| Formula | Case | Theory | Remark | ΔE‡ (forward) [eV] |
|---|---|---|---|---|
| C dangling-bond centre (C adatom, hollow site, three Si neighbours) near the SiO2 interface of polar-face 4H-SiC, model 3 | 0.5 Å into the amorphous SiO2 from interface 1, the Si face, (0001), of 4H-SiC against SiO2, total charge 0, reaction: C• + H2 → C-H + H | r²SCAN+rVV10 | one path at one site in one model; the reactants have a lower arrangement; the same calculation in HSE06 missed its lab check | 0.08 |